Computed values

formula, symmetry, method, result
Y4CoSe2S, "P2/m, #10", DFT-r2SCAN, Y–Co nearest-neighbor distance 2.64 Å; Y–S nearest-neighbor distance 2.82 Å; Y–Se nearest-neighbor distance 2.90 Å
BaSrPd, "C2/m, #12", r2SCAN+rVV10, Sr–Pd nearest-neighbor distance 3.04 Å; Ba–Pd nearest-neighbor distance 3.11 Å
Sc4FeIn3, "P4/mmm, #123", DFT-r2SCAN, Sc–Fe nearest-neighbor distance 2.77 Å; Sc–In nearest-neighbor distance 3.11 Å
RbHgI, "P4/nmm, #129", r2SCAN+rVV10, shortest Hg–Hg distance 3.57 Å; Rb–I nearest-neighbor distance 3.57 Å
La2YRh4As3, "P-4m2, #115", DFT-r2SCAN, Rh–As nearest-neighbor distance 2.45 Å; Y–Rh nearest-neighbor distance 2.78 Å; La–As nearest-neighbor distance 3.16 Å
NaMn5S8, "P1, #1", DFT-r2SCAN, Mn–S nearest-neighbor distance 2.27 Å; Na–S nearest-neighbor distance 2.98 Å
AlNb2Te4, "P2_1/c, #14", r2SCAN+rVV10, Al–Te nearest-neighbor distance 2.72 Å; Nb–Te nearest-neighbor distance 2.82 Å
EuIn2, P63/mmc, DFT-r2SCAN, shortest In–In distance 2.97 Å; Eu–In nearest-neighbor distance 3.30 Å
Ba2Au6GaBi, "C2/m, #12", DFT-r2SCAN, Au–Ga nearest-neighbor distance 2.55 Å; Au–Bi nearest-neighbor distance 2.94 Å; Ba–Au nearest-neighbor distance 3.38 Å
C9H12OS5, "P-1, #2", r2SCAN+rVV10, C–H nearest-neighbor distance 1.09 Å; shortest C–C distance 1.35 Å; C–O nearest-neighbor distance 1.42 Å; C–S nearest-neighbor distance 1.65 Å
BaInGeF, "P4/nmm, #129", r2SCAN+rVV10, Ba–F nearest-neighbor distance 2.65 Å; In–Ge nearest-neighbor distance 2.83 Å
Ca2PdSn2, "C2/m, #12", DFT-r2SCAN, Pd–Sn nearest-neighbor distance 2.67 Å; Ca–Sn nearest-neighbor distance 3.23 Å
BiNiTe, "Pmn2_1, #31", DFT-r2SCAN, Ni–Te nearest-neighbor distance 2.57 Å; Bi–Ni nearest-neighbor distance 2.69 Å
C7H8BrNO2, P21/c, r2SCAN+rVV10, H–O nearest-neighbor distance 1.00 Å; H–N nearest-neighbor distance 1.03 Å; C–H nearest-neighbor distance 1.08 Å; C–O nearest-neighbor distance 1.23 Å; shortest C–C distance 1.38 Å; H–Br nearest-neighbor distance 2.17 Å
C20H34N4O4S2, "P-1, #2", r2SCAN+rVV10, C–S nearest-neighbor distance 1.74 Å
CaAu8Ga4, "I4/mmm, #139", DFT-r2SCAN, Au–Ga nearest-neighbor distance 2.69 Å; Ca–Au nearest-neighbor distance 2.99 Å